First-principles data

GFN1-xTB (tight binding) predicts that SiC (silicon carbide) (Imm2, #44) (-4.5% biaxial strain in the (001) plane) has a strain energy per atom of 48.66 meV per atom and a mean in-plane stress σ_∥ (positive = tensile) of -15.49 GPa. SevenNet-0+D3(BJ) (machine-learned potential) gives In3Ga3S2Se4 (Cm, #8) (-0.75% biaxial strain in the (001) plane) a strain energy per atom of 0.554 meV per atom and a mean in-plane stress σ_∥ (positive = tensile) of -0.464 GPa. GGA-PBE gives GaAlAsSb (R3m, #160) (+3% biaxial strain in the (0001) plane) (remark: doubtful: it includes the strain energy of another functional's geometry) a strain energy per atom of 2.329 meV per atom. CHGNet 0.3.0 (machine-learned potential) predicts that Rb2PtS2 (Immm) (-2.4% uniaxial strain along [100]) has a strain energy per atom of 2.888 meV per atom and a σ_uniaxial (tensile > 0) of -1.179 GPa.